- TaO(AsO₄) [No. 85]: r2SCAN one-dimensional r.m.s. amplitude of vibration of tantalum atoms at 0 K 0.027 Å, one-dimensional r.m.s. amplitude of vibration of arsenic atoms at 0 K 0.034 Å, one-dimensional r.m.s. amplitude of vibration of oxygen atoms at 0 K 0.058 Å
- Ba₃Si₂As₄ [No. 15]: r²SCAN+rVV10 one-dimensional r.m.s. amplitude of vibration of barium atoms at 0 K 0.042 Å, one-dimensional r.m.s. amplitude of vibration of silicon atoms at 0 K 0.050 Å, one-dimensional r.m.s. amplitude of vibration of arsenic atoms at 0 K 0.045 Å
- BaAl2Se4 [Cccm]: r²SCAN+rVV10 one-dimensional r.m.s. amplitude of vibration of barium atoms at 0 K 0.043 Å, one-dimensional r.m.s. amplitude of vibration of aluminum atoms at 0 K 0.053 Å, one-dimensional r.m.s. amplitude of vibration of selenium atoms at 0 K 0.045 Å
- KNaO [No. 129]: r2SCAN one-dimensional r.m.s. amplitude of vibration of potassium atoms at 0 K 0.067 Å, one-dimensional r.m.s. amplitude of vibration of sodium atoms at 0 K 0.063 Å, one-dimensional r.m.s. amplitude of vibration of oxygen atoms at 0 K 0.067 Å
- CaIn₂P₂ [No. 166]: r²SCAN+rVV10 one-dimensional r.m.s. amplitude of vibration of calcium atoms at 0 K 0.053 Å, one-dimensional r.m.s. amplitude of vibration of indium atoms at 0 K 0.040 Å, one-dimensional r.m.s. amplitude of vibration of phosphorus atoms at 0 K 0.050 Å
- CaSnRuO6 [P-31c]: r2SCAN one-dimensional r.m.s. amplitude of vibration of calcium atoms at 0 K 0.050 Å, one-dimensional r.m.s. amplitude of vibration of tin atoms at 0 K 0.035 Å, one-dimensional r.m.s. amplitude of vibration of ruthenium atoms at 0 K 0.034 Å, one-dimensional r.m.s. amplitude of vibration of oxygen atoms at 0 K 0.058 Å
- Ba₂AgBi [No. 225]: r²SCAN+rVV10 one-dimensional r.m.s. amplitude of vibration of barium atoms at 0 K 0.045 Å, one-dimensional r.m.s. amplitude of vibration of silver atoms at 0 K 0.059 Å, one-dimensional r.m.s. amplitude of vibration of bismuth atoms at 0 K 0.039 Å
- CrTiSbO6 [P42nm]: r²SCAN+U one-dimensional r.m.s. amplitude of vibration of chromium atoms at 0 K 0.035 Å, one-dimensional r.m.s. amplitude of vibration of titanium atoms at 0 K 0.038 Å, one-dimensional r.m.s. amplitude of vibration of antimony atoms at 0 K 0.028 Å, one-dimensional r.m.s. amplitude of vibration of oxygen atoms at 0 K 0.052 Å
- MgZnNI [Pnma]: r2SCAN one-dimensional r.m.s. amplitude of vibration of magnesium atoms at 0 K 0.063 Å, one-dimensional r.m.s. amplitude of vibration of zinc atoms at 0 K 0.049 Å, one-dimensional r.m.s. amplitude of vibration of nitrogen atoms at 0 K 0.055 Å, one-dimensional r.m.s. amplitude of vibration of iodine atoms at 0 K 0.044 Å
- Ag₆BiF₁₂ [No. 2]: r2SCAN one-dimensional r.m.s. amplitude of vibration of silver atoms at 0 K 0.047 Å, one-dimensional r.m.s. amplitude of vibration of bismuth atoms at 0 K 0.035 Å, one-dimensional r.m.s. amplitude of vibration of fluorine atoms at 0 K 0.077 Å
- HfTiSi₂O₈ [No. 119]: r2SCAN one-dimensional r.m.s. amplitude of vibration of hafnium atoms at 0 K 0.026 Å, one-dimensional r.m.s. amplitude of vibration of titanium atoms at 0 K 0.038 Å, one-dimensional r.m.s. amplitude of vibration of silicon atoms at 0 K 0.038 Å, one-dimensional r.m.s. amplitude of vibration of oxygen atoms at 0 K 0.054 Å
- SrLaAgTe₂Se [No. 63]: r²SCAN+rVV10 one-dimensional r.m.s. amplitude of vibration of silver atoms at 0 K 0.047 Å, one-dimensional r.m.s. amplitude of vibration of strontium atoms at 0 K 0.049 Å, one-dimensional r.m.s. amplitude of vibration of lanthanum atoms at 0 K 0.037 Å, one-dimensional r.m.s. amplitude of vibration of tellurium atoms at 0 K 0.040 Å, one-dimensional r.m.s. amplitude of vibration of selenium atoms at 0 K 0.044 Å
- lithium aluminum layered double hydroxide chloride (LiAl₂(OH)₆Cl) [No. 193]: r²SCAN+rVV10 one-dimensional r.m.s. amplitude of vibration of lithium atoms at 0 K 0.087 Å, one-dimensional r.m.s. amplitude of vibration of aluminum atoms at 0 K 0.047 Å, one-dimensional r.m.s. amplitude of vibration of oxygen atoms at 0 K 0.057 Å, one-dimensional r.m.s. amplitude of vibration of hydrogen atoms at 0 K 0.139 Å, one-dimensional r.m.s. amplitude of vibration of chlorine atoms at 0 K 0.070 Å
- Rb₃ZnBr₅ [No. 62]: r²SCAN+rVV10 one-dimensional r.m.s. amplitude of vibration of rubidium atoms at 0 K 0.059 Å, one-dimensional r.m.s. amplitude of vibration of zinc atoms at 0 K 0.051 Å, one-dimensional r.m.s. amplitude of vibration of bromine atoms at 0 K 0.059 Å
- ordered GeSe₀.₇₅S₀.₂₅ [No. 2]: r²SCAN+rVV10 one-dimensional r.m.s. amplitude of vibration of germanium atoms at 0 K 0.049 Å, one-dimensional r.m.s. amplitude of vibration of selenium atoms at 0 K 0.046 Å, one-dimensional r.m.s. amplitude of vibration of sulfur atoms at 0 K 0.056 Å
- titanium monosilicide (TiSi) [No. 63]: r2SCAN one-dimensional r.m.s. amplitude of vibration of titanium atoms at 0 K 0.040 Å, one-dimensional r.m.s. amplitude of vibration of silicon atoms at 0 K 0.045 Å
- Sr₃GaRhO₆ [No. 167]: r2SCAN one-dimensional r.m.s. amplitude of vibration of strontium atoms at 0 K 0.038 Å, one-dimensional r.m.s. amplitude of vibration of gallium atoms at 0 K 0.037 Å, one-dimensional r.m.s. amplitude of vibration of rhodium atoms at 0 K 0.029 Å, one-dimensional r.m.s. amplitude of vibration of oxygen atoms at 0 K 0.058 Å
- sodium iodate (NaIO₃) [No. 62]: r2SCAN one-dimensional r.m.s. amplitude of vibration of sodium atoms at 0 K 0.066 Å, one-dimensional r.m.s. amplitude of vibration of iodine atoms at 0 K 0.039 Å, one-dimensional r.m.s. amplitude of vibration of oxygen atoms at 0 K 0.067 Å
- BaZn(SO₄)₂ [No. 147]: r2SCAN one-dimensional r.m.s. amplitude of vibration of barium atoms at 0 K 0.039 Å, one-dimensional r.m.s. amplitude of vibration of zinc atoms at 0 K 0.044 Å, one-dimensional r.m.s. amplitude of vibration of sulfur atoms at 0 K 0.042 Å, one-dimensional r.m.s. amplitude of vibration of oxygen atoms at 0 K 0.063 Å
- Ba₂HfSe₂S₂ [No. 139]: r²SCAN+rVV10 one-dimensional r.m.s. amplitude of vibration of barium atoms at 0 K 0.042 Å, one-dimensional r.m.s. amplitude of vibration of hafnium atoms at 0 K 0.032 Å, one-dimensional r.m.s. amplitude of vibration of selenium atoms at 0 K 0.048 Å, one-dimensional r.m.s. amplitude of vibration of sulfur atoms at 0 K 0.056 Å
- Fr2Ti2O5 [C2/m]: r²SCAN+U one-dimensional r.m.s. amplitude of vibration of francium atoms at 0 K 0.039 Å, one-dimensional r.m.s. amplitude of vibration of titanium atoms at 0 K 0.039 Å, one-dimensional r.m.s. amplitude of vibration of oxygen atoms at 0 K 0.064 Å
- ordered Ga₀.₅Al₀.₅Sb [No. 115]: r²SCAN+rVV10 one-dimensional r.m.s. amplitude of vibration of gallium atoms at 0 K 0.045 Å, one-dimensional r.m.s. amplitude of vibration of aluminum atoms at 0 K 0.054 Å, one-dimensional r.m.s. amplitude of vibration of antimony atoms at 0 K 0.039 Å
- BaCdAs₂O₇ [No. 2]: r2SCAN one-dimensional r.m.s. amplitude of vibration of barium atoms at 0 K 0.039 Å, one-dimensional r.m.s. amplitude of vibration of cadmium atoms at 0 K 0.041 Å, one-dimensional r.m.s. amplitude of vibration of arsenic atoms at 0 K 0.037 Å, one-dimensional r.m.s. amplitude of vibration of oxygen atoms at 0 K 0.062 Å
- Cu3NbSe2S2 [Cmm2]: r2SCAN one-dimensional r.m.s. amplitude of vibration of copper atoms at 0 K 0.051 Å, one-dimensional r.m.s. amplitude of vibration of niobium atoms at 0 K 0.034 Å, one-dimensional r.m.s. amplitude of vibration of selenium atoms at 0 K 0.043 Å, one-dimensional r.m.s. amplitude of vibration of sulfur atoms at 0 K 0.050 Å
- Ba₇In(BO₃)₆ [No. 148]: r2SCAN one-dimensional r.m.s. amplitude of vibration of barium atoms at 0 K 0.040 Å, one-dimensional r.m.s. amplitude of vibration of indium atoms at 0 K 0.035 Å, one-dimensional r.m.s. amplitude of vibration of boron atoms at 0 K 0.056 Å, one-dimensional r.m.s. amplitude of vibration of oxygen atoms at 0 K 0.064 Å
- Ti₄CN₃ [No. 221]: r2SCAN one-dimensional r.m.s. amplitude of vibration of titanium atoms at 0 K 0.038 Å, one-dimensional r.m.s. amplitude of vibration of carbon atoms at 0 K 0.049 Å, one-dimensional r.m.s. amplitude of vibration of nitrogen atoms at 0 K 0.049 Å
- A15 Nb₃Pt [No. 223]: r2SCAN one-dimensional r.m.s. amplitude of vibration of niobium atoms at 0 K 0.037 Å, one-dimensional r.m.s. amplitude of vibration of platinum atoms at 0 K 0.033 Å
- PtIn₈O₈ [No. 225]: r2SCAN one-dimensional r.m.s. amplitude of vibration of platinum atoms at 0 K 0.028 Å, one-dimensional r.m.s. amplitude of vibration of indium atoms at 0 K 0.035 Å, one-dimensional r.m.s. amplitude of vibration of oxygen atoms at 0 K 0.055 Å
- CaAg2F6 [P-1]: r²SCAN+rVV10 one-dimensional r.m.s. amplitude of vibration of silver atoms at 0 K 0.040 Å, one-dimensional r.m.s. amplitude of vibration of calcium atoms at 0 K 0.049 Å, one-dimensional r.m.s. amplitude of vibration of fluorine atoms at 0 K 0.064 Å
- 1T-rhodium ditelluride: r²SCAN+rVV10 one-dimensional r.m.s. amplitude of vibration of rhodium atoms at 0 K 0.037 Å, one-dimensional r.m.s. amplitude of vibration of tellurium atoms at 0 K 0.038 Å
- Sr₂CaAl₂P₄ [No. 12]: r2SCAN one-dimensional r.m.s. amplitude of vibration of strontium atoms at 0 K 0.046 Å, one-dimensional r.m.s. amplitude of vibration of calcium atoms at 0 K 0.050 Å, one-dimensional r.m.s. amplitude of vibration of aluminum atoms at 0 K 0.052 Å, one-dimensional r.m.s. amplitude of vibration of phosphorus atoms at 0 K 0.051 Å
- L10 FeNi [P4/mmm]: r2SCAN one-dimensional r.m.s. amplitude of vibration of iron atoms at 0 K 0.041 Å, one-dimensional r.m.s. amplitude of vibration of nickel atoms at 0 K 0.040 Å